Simulation summary

Q: What does DD-RSH-CAM, as a correction to r2SCAN give for the (110) facet of Pb3O4 (Pbam)?
A: The electron affinity by DD-RSH-CAM is 3.45 eV and the ionisation energy by DD-RSH-CAM at the most stable face is 5.99 eV.

Task: estimate the DD-RSH-CAM, as a correction to r2SCAN result for the (011) surface of Cs2SnF4 (Pmmn).
Answer: electron affinity by DD-RSH-CAM -0.14 eV and ionisation energy by DD-RSH-CAM at the most stable face 6.96 eV